Simulation summary

Compound  Space group  Case  Method  Result  expt.
cubic zirconium mononitride  -  N-site C (CN), 1 in every 16 substituted  PBEsol  length of lattice vector a 4.552 Å; avg. dopant–NN distance (6 neighbors) 2.266 Å; lattice volume change on a per-atom basis 0.515 %  -
SiO2  P-1  -  PBEsol  length of lattice vector a 4.928 Å; b 7.372 Å; c lattice constant 7.417 Å  -
ordered Mg0.5Zn0.5Se  R3m, #160  Zn-site Al (AlZn), 1 in every 7 substituted  PBE  length of lattice vector a 4.184 Å; c lattice constant 20.32 Å; avg. dopant–NN distance (4 neighbors) 2.473 Å; lattice volume change on a per-atom basis 1.749 %  -
NiSi  -  (010) film, about 8 Å thick  PBEsol  length of lattice vector a 2.964 Å; b 4.677 Å; average nearest-neighbor distance ⟨d_NN⟩ 2.304 Å; geometric thickness (center to center of the outermost atoms) 6.492 Å  -
TiSnS4  Imma, #74  -  PBEsol  length of lattice vector a 6.855 Å; b 7.295 Å; c lattice constant 10.15 Å; ρ_calc 3.858 g cm⁻³; average nearest-neighbor distance ⟨d_NN⟩ 2.455 Å; mean bond length at the Ti site for 6-fold coordination 2.435 Å  -
ordered Ta0.375Nb0.625N  Pm, #6  Nb-site Pb (PbNb) (site 5 of 5), Pb doping level: 20%  PBEsol  length of lattice vector a 5.205 Å; b 5.609 Å; c lattice constant 6.058 Å; avg. dopant–NN distance (6 neighbors) 2.434 Å; lattice volume change on a per-atom basis 5.871 %  -
RuCoAl2  Fm-3m, #225  -  PBEsol  length of lattice vector a 5.814 Å  -
Cd3Ga2SnO8  Cm  N substituting for O (site 4 of 8), 6.25% N  LDA  length of lattice vector a 18.02 Å; b 3.311 Å; c lattice constant 5.902 Å; avg. dopant–NN distance (4 neighbors) 2.074 Å; lattice volume change on a per-atom basis 0.170 %  -
CuPt-ordered In0.5Ga0.5P  -  Ga-site Pb (PbGa), 25% Pb doping, in-plane biaxial strain of +1.5%, (0001) orientation (pseudocubic {111})  PBE  length of lattice vector a 4.114 Å; c lattice constant 20.12 Å; avg. dopant–NN distance (4 neighbors) 2.685 Å; lattice volume change on a per-atom basis 1.707 %  -
corundum-type indium sesquioxide  -  In-site Zn (ZnIn), 1 in every 12 substituted  PBEsol  length of lattice vector a 5.489 Å; c lattice constant 14.50 Å; avg. dopant–NN distance (6 neighbors) 2.121 Å; lattice volume change on a per-atom basis -1.412 %  -
tetragonal germanium(IV) sulfide  I-42d, #122  -  PBEsol  length of lattice vector a 5.569 Å; c lattice constant 9.038 Å  a = 5.48, c = 9.14 Å (II)
HfNbC2  P3m1  -  r2SCAN  length of lattice vector a 3.197 Å; c lattice constant 5.320 Å  -
ilmenite TiFeO3  -  Fe-site Ni (NiFe), 1 in every 8 substituted  PBEsol  length of lattice vector a 5.015 Å; c lattice constant 13.86 Å; avg. dopant–NN distance (6 neighbors) 2.062 Å; lattice volume change on a per-atom basis -0.131 %  -
Pt3SSe5  -  S-site N (NS) in a sheet, 1 in every 4 substituted  PBEsol  length of lattice vector a 6.324 Å; geometric thickness (center to center of the outermost atoms) 2.758 Å; avg. dopant–NN distance (3 neighbors) 2.087 Å; change in the in-plane area per atom -1.074 %  -
TiNiSi  P4/nmm, #129  -  PBE  length of lattice vector a 3.609 Å; c lattice constant 6.209 Å  -
CuMg  Pm-3m, #221  Mg-site Al (AlMg), 1 in every 16 substituted  r2SCAN  length of lattice vector a 3.105 Å; avg. dopant–NN distance (8 neighbors) 2.588 Å; lattice volume change on a per-atom basis -1.112 %  -
Ga2AlAsSb2  P3m1, #156  -  r2SCAN  length of lattice vector a 4.249 Å; c lattice constant 10.38 Å; ρ_calc 4.961 g cm⁻³; average nearest-neighbor distance ⟨d_NN⟩ 2.560 Å; shortest interatomic contact 2.460 Å  -
YSc2N3  C2/m, #12  Sc-site Al (AlSc), 1 in every 10 substituted  PBEsol  length of lattice vector a 5.633 Å; b 9.726 Å; c lattice constant 3.231 Å; avg. dopant–NN distance (6 neighbors) 2.234 Å; lattice volume change on a per-atom basis -1.179 %  -
Mg4InSb  R-3m  Ga substituting for Sb, 1 in 4  PBEsol  length of lattice vector a 4.736 Å; c lattice constant 23.41 Å; avg. dopant–NN distance (8 neighbors) 2.799 Å; lattice volume change on a per-atom basis -2.399 %  -
bcc elemental iron  -  -  PBE  length of lattice vector a 2.831 Å; ρ_calc 8.175 g cm⁻³; average nearest-neighbor distance ⟨d_NN⟩ 2.452 Å; shortest interatomic contact 2.452 Å  a = 2.94 Å (δ, bcc, phase stable above 1400 C), density 7870 kg/m³ (at STP)
ordered Sn0.75Si0.25O2  R-3, #148  Sn-site Bi (BiSn), 1 in every 6 substituted  PBEsol  length of lattice vector a 6.937 Å; c lattice constant 8.933 Å; avg. dopant–NN distance (6 neighbors) 2.240 Å; lattice volume change on a per-atom basis 3.439 %  -
monoclinic Y2O3  C2/m  P substituting for O (site 5 of 5), 1 in 18  PBE  length of lattice vector a 13.91 Å; b 3.590 Å; c lattice constant 8.820 Å; avg. dopant–NN distance (6 neighbors) 2.732 Å; lattice volume change on a per-atom basis 3.226 %  -
GaBSb2  R3m, #160  Sb-site Se (SeSb) (next to 3 B and 1 Ga), 1 in every 14 substituted  PBEsol  length of lattice vector a 4.007 Å; c lattice constant 19.80 Å; avg. dopant–NN distance (4 neighbors) 2.603 Å; lattice volume change on a per-atom basis 0.460 %  -
FeSi-type ruthenium monosilicide  -  -  PBEsol  length of lattice vector a 4.690 Å; ρ_calc 8.316 g cm⁻³; average nearest-neighbor distance ⟨d_NN⟩ 2.380 Å; shortest interatomic contact 2.380 Å  a = 4.703 Å (FeSi type), density 8.3 g/cm³ (cubic, T^4)